crystal  case  method  remark  result
polar orthorhombic (Pca21) Hf0.5Zr0.5O2 with Zn on 3.12% of the cation sites and compensating vacancies on 1.56% of the O sites  clamped to the polar phase's (111) plane at 0% biaxial strain, in its own lowest orientation, one quasi-random Zr16Hf15ZnO63 cell  r2SCAN+rVV10  -  volume per cation site 33.57 Å³; mean in-plane stress (positive if tensile) 0.5 GPa
polar orthorhombic (Pca21) ZrO2 with Ga on 6.25% of the cation sites and compensating vacancies on 1.56% of the O sites  (001) film at -2% biaxial strain, one quasi-random Zr30Ga2O63 cell, uniform polarization reversal with the polar and spacer layers swapping roles  r2SCAN+rVV10  -  volume per cation site (at the transition state) 32.85 Å³; calculated band gap (at the transition state) 4.0 eV
polar orthorhombic HfO₂ (space group 29) with cation-site Mg at 6.25% and compensating O vacancies on 3.12% of the O sublattice  (111) film, in-plane biaxial strain -2%, a single quasi-random Hf₃₀Mg₂O₆₂ configuration  r2SCAN+rVV10  -  volume per cation site 32.38 Å³; mean polar displacement of the anions from their fluorite sites 0.256 Å; mean in-plane stress (positive if tensile) -7.7 GPa
tetragonal P42/nmc phase of ZrO₂ with La (3.12% of cation sites) and Sc (3.12% of cation sites), charge-balanced by vacancies on 1.56% of the O sublattice  fully relaxed Zr₃₀LaScO₆₃ supercell, one special quasi-random structure  r2SCAN+rVV10  -  volume per cation site 33.84 Å³
polar orthorhombic (Pca21) ZrO2 with C on 3.12% of the anion sites and compensating vacancies on 3.12% of the O sites  stress-free, Zr32C2O60 cell, lowest unconstrained path found for polarization reversal in 32 formula units  r2SCAN+rVV10  -  volume per cation site (at the transition state) 34.24 Å³; calculated band gap (at the transition state) 2.3 eV
polar Pca2₁ ZrO₂ with cation-site fractions of 3.12% La and 3.12% V  zero stress, single Zr₃₀LaVO₆₄ SQS cell, homogeneous polarization switching with polar and spacer layers interchanged  r2SCAN+rVV10  -  volume per cation site (at the transition state) 34.32 Å³; calculated band gap (at the transition state) 2.5 eV
polar Pca2₁ Hf₀.₅Zr₀.₅O₂ with cation-site fractions of 6.25% Y and 3.12% W  stress-free, single Zr₁₅Hf₁₄Y₂WO₆₄ special quasirandom structure, lowest-barrier path found without constraints for polarization reversal in 32 formula units  r2SCAN+rVV10  the saddle is unconfirmed  volume per cation site (at the transition state) 33.89 Å³; calculated band gap (at the transition state) 3.4 eV
zinc- and hafnium-codoped wurtzite AlN, with 8.33% and 8.33% of cation sites occupied, respectively  (0001)-oriented film at -3% biaxial strain, single Al₄₀Zn₄Hf₄N₄₈ special quasirandom structure, lowest unconstrained polarization-switching path found for 48 formula units  r2SCAN+rVV10  -  volume per cation site (at the transition state) 21.31 Å³; c/a ratio (at the transition state) 1.707; calculated band gap (at the transition state) 2.8 eV
polar orthorhombic HfO₂ (space group 29) with cation-site Gd at 6.25% and compensating O vacancies on 1.56% of the O sublattice  in-plane lattice fixed to the polar phase's (001) plane at +1% biaxial strain, most stable orientation of this phase, one Hf₃₀Gd₂O₆₃ special quasirandom structure  r2SCAN+rVV10  -  volume per cation site 33.82 Å³; mean in-plane stress (positive if tensile) 2.3 GPa
Sc/H co-substituted polar orthorhombic Hf₀.₅Zr₀.₅O₂, Sc at 3.12% of the cation sublattice and H at 1.56% of the anion sublattice  stress-free, single Zr₁₆Hf₁₅ScO₆₃H special quasirandom structure, lowest-barrier path found without constraints for polarization reversal in 32 formula units  r2SCAN+rVV10  -  volume per cation site (at the transition state) 33.19 Å³; calculated band gap (at the transition state) 4.6 eV
polar o-HfO₂ with 12.5% of the cations replaced by Ti  (111)-oriented film at 0% epitaxial strain, biaxial, one Hf₂₈Ti₄O₆₄ special quasirandom structure, uniform switching through the t-phase  r2SCAN+rVV10  the tetragonal structure is distorted  volume per cation site (at the transition state) 33.17 Å³; calculated band gap (at the transition state) 3.5 eV
(Zn, Si) co-doped layered hexagonal AlN with 16.7% Zn and 16.7% Si on the cation sites, layers held flat  epitaxially strained to the (0001) plane of the wurtzite phase at 0% biaxial strain, single Al₃₂Zn₈Si₈N₄₈ SQS  r2SCAN+rVV10  -  volume per cation site 19.12 Å³; c/a ratio 1.485; mean in-plane stress (positive if tensile) -27.0 GPa
scandium-doped HfO₂, antipolar orthorhombic phase (Pbca), 6.25% of cation sites doped, 1.56% of oxygen sites vacant as compensation  in-plane lattice fixed to the polar phase's (111) plane at +1% biaxial strain, most stable orientation of this phase, one Hf₃₀Sc₂O₆₃ special quasirandom structure  r2SCAN+rVV10  -  volume per cation site 33.44 Å³; mean in-plane stress (positive if tensile) 5.2 GPa
AlN (wurtzite), Y content 33.3% of cation sites  (0001) film with εxx = εyy = 0% in the film plane, one Al₃₂Y₁₆N₄₈ SQS supercell, all dipoles reversed together via the layered hexagonal structure  r2SCAN+rVV10  -  volume per cation site (at the transition state) 23.81 Å³; c/a ratio (at the transition state) 1.468; calculated band gap (at the transition state) 2.1 eV
polar orthorhombic (Pca21) Hf0.5Zr0.5O2 with N on 3.12% of the anion sites and F on 3.12% of the anion sites  stress-free, one quasi-random Hf16Zr16O60N2F2 cell, uniform polarization reversal with oxygen crossing the cation planes, through Pbcm  r2SCAN+rVV10  -  volume per cation site (at the transition state) 32.95 Å³; calculated band gap (at the transition state) 4.0 eV
Zn₀.₆₇Mg₀.₃₃O (wurtzite), Be content 4.17% of cation sites  fully relaxed Zn₃₀Mg₁₆Be₂O₄₈ supercell, one special quasi-random structure  r2SCAN+rVV10  -  volume per cation site 22.93 Å³; c/a ratio 1.593; mean internal parameter u 0.3831